First-principles data

HfO2 (Pca21), scandium–silicon defect pair (Sc_Hf–Si_Hf), charge -2, spin 1/2, about C1 symmetry, nucleus: O with 1 Si at 1.69 Å, 1 Sc at 2.13 Å and 1 Hf at 2.17 Å, 1.69 Å from the atom with the most spin by DD-PBE0 on HSE06 geometries (remark: the electron may be partly the host's own; the sign means little, as η is near 1) → ¹⁷O CQ -3.03 MHz